Calculated properties

Q: What does RPBE-D3//r²SCAN+rVV10 give for InMe3 adsorbed on Si(100)-(2×1), with one OH and one H on each dimer, and every OH on the same side of the row (coverage 0.85 × 10¹⁴ cm⁻², molecular state) (remark: not checked against measurements)?
A: The adsorption energy, negative when adsorption is favourable is -0.67 eV.

Q: What does optB88-vdW//rev-vdW-DF2 give for adsorbed MoF₆ on Mo(110) with preadsorbed F at 10.7 atoms/nm² (in-plane cell area 1.12 nm²) (remark: the same calculation in rev-vdW-DF2 missed its lab check on clean surfaces; the layer rearranges into a higher form than its reference, and a lower one may exist; the layer has a lower arrangement that the search missed)?
A: The surface binding energy of the adsorbate, Eb (negative if bound) is -1.93 eV and the weakening of adsorption relative to the clean surface (positive if weaker) is 0.88 eV.

Q: What does r²SCAN+rVV10 give for pyridine adsorbed on fluorinated monoclinic HfO2(-111), with 18.3 F per nm² (coverage 0.76 × 10¹⁴ cm⁻², molecular state) (remark: not checked against measurements; the surface is metastable, as it has a lower form; a bond of the surface opens)?
A: The adsorption energy, negative when adsorption is favourable is -1.45 eV.

Task: estimate the rev-vdW-DF2//r²SCAN+rVV10 result for TaCl₅ adsorbate on a bare α-Al₂O₃(0001) slab (coverage 0.73 × 10¹⁴ cm⁻², molecular state) (remark: not checked against measurements).
Answer: adsorption energy, negative when adsorption is favourable -2.69 eV

Q: What does r²SCAN+rVV10 give for H₂O on α-quartz SiO₂(0001) with 9.7 F per nm² (coverage 0.70 × 10¹⁴ cm⁻², molecular state) (remark: not checked against measurements)?
A: The adsorption energy, negative when adsorption is favourable is -0.36 eV.

Task: estimate the r²SCAN+rVV10 result for NH₃ precursor or gas species adsorbed on hydroxylated anatase TiO₂(001), terminal OH site density 4.7/nm² (coverage 0.78 × 10¹⁴ cm⁻², molecular state) (remark: not checked against measurements; the real surface's reconstruction is left out; at best metastable, as a reacted form is lower in r2SCAN+rVV10).
Answer: adsorption energy, negative when adsorption is favourable -0.87 eV

Q: What does r²SCAN+rVV10//rev-vdW-DF2 give for atomically adsorbed bromine on the silicon-terminated (210) face of TiSi (indexed with b < c < a) (remark: the same calculation in rev-vdW-DF2 missed its lab check)?
A: The surface binding energy of the adsorbate, Eb (negative if bound) is -3.28 eV and the E_form using HBr gas and H₂ gas as references is -1.59 eV.

Task: estimate the r²SCAN+rVV10//rev-vdW-DF2 result for HfBr3 adsorbed on Hf/N-terminated HfN(100) (remark: the same calculation in rev-vdW-DF2 missed its lab check).
Answer: surface binding energy of the adsorbate, Eb (negative if bound) -4.75 eV and formation energy w.r.t. Hf(s) + HBr(g) + H₂(g) -7.58 eV